Computed values

r2SCAN+rVV10 gives layered hexagonal AlN (layers constrained to be planar) with 16.7% of the cations replaced by La atoms that fill adjacent basal planes one after another (relaxed lattice, Al40La8N48 simulation cell) an average QTAIM atomic charge of Al of 2.48 e, an average QTAIM atomic charge of La of 1.76 e and an average QTAIM atomic charge of N of -2.36 e.

binary-encounter-Bethe (BEB) theory on Hartree-Fock orbitals with an ωB97M-V threshold gives gaseous AlHI (name: hydridoiodoaluminium) (remark: not checked against measurements) a peak value of the total electron ionisation cross-section Q_ion of 9.49 Å² and an electron kinetic energy at the ionisation cross-section peak (E_peak) of 50 eV.

PBE0-D3(BJ)//ωB97X-D3(BJ) gives the gas-phase dissociative ionization e⁻ + Ta(NtBu)(NEt2) → Ta(NEt2) + NtBu⁺ (rearranged) + 2 e⁻ (remark: not checked against measurements) a thermochemical onset at 0 K of 11.77 eV.

LAK on r2SCAN geometries gives an In atom (bonded to 5 O; 3.73 Å from the defect) at an O vacancy holding one H (charge +1; as H on metal; the missing O was bonded to 3 In and 1 Ga; nearest metals In at 2.0 Å, In at 2.2 Å, In at 2.3 Å, Ga at 2.9 Å and In at 3.7 Å) in amorphous In-Ga oxide (In:Ga = 3:1) (remark: such values missed their lab check, which had only other elements; a learned potential made the glass) a ¹¹⁵In quadrupolar coupling constant C_Q of 320 MHz.

PBE0-D3(BJ)//ωB97X-D3(BJ) gives the gas-phase dissociative electron attachment e⁻ + CoCp → Co⁻ + Cp (remark: not checked against measurements) a thermochemical onset at 0 K of 1.96 eV.

harmonic transition-state theory on r2SCAN+rVV10//rev-vdW-DF2 gives the dechlorination step TiCpCl3* + Al(CH3)2Cl* → TiCpCl2* + Al(CH3)2Cl2* on the Al termination of Al3Ti(110) (remark: the same calculation in rev-vdW-DF2 missed its lab check on barriers; may include the slab's own magnetism; an adsorbate has partly split; only an estimate, as no saddle converged) a log10 k_fwd (s⁻¹ per site, unit coverages) at 200 °C of 13.0, a log10 k_fwd (s⁻¹ per site, unit coverages) at 300 °C of 12.6 and a log10 k_fwd (s⁻¹ per site, unit coverages) at 400 °C of 12.3.

PBEsol gives the O site occupied by C in a stack of amorphous Al2O3 between two TaN(001) contacts with an extra 4.8 O per nm² (site coordinated to 2 Al and 1 Ta, 2.1 Å from the electrode's surface plane at interface 1, 8.0×10¹³ cm⁻²) (remark: one site in one model; only its sign was checked against measurements) a Δφbn (positive if EWF rises) of 0.13 eV.

transition-state theory on r2SCAN+rVV10 predicts that the reaction [C2H4S2]H* + HfCl4 → [C2H4S2]HfCl3* + HCl at a full inhibitor layer of 1,2-ethanedithiol (bound by ethanedithiol + NH2* → C2H5S2* + NH3; 3.4 per nm²) on amorphous Si3N4 with 4.3×10¹⁴ cm⁻² NH2 and 4.3×10¹⁴ cm⁻² NH (1.16 nm² surface unit cell, gas-phase pressure of 10 Pa) (remark: not checked against measurements; its edge-sharing tetrahedra may be unusually reactive; one patch of a glass that a learned potential made; the reference layer relaxed to a lower form; the slab has a lower form; with estimated vibrations) has an Arrhenius activation energy of the surface reaction starting from the adsorbed state at 250 °C of 1.12 eV, a log10 of the attempt frequency for reaction from the adsorbed state in s⁻¹ at 250 °C of 13.1, a log10(k/s⁻¹) from the adsorbed state at 250 °C of 2.3, a log10 of the back-reaction rate constant in s⁻¹ at 250 °C of 12.5 and a log10 of the reactive sticking coefficient at 250 °C of -3.9.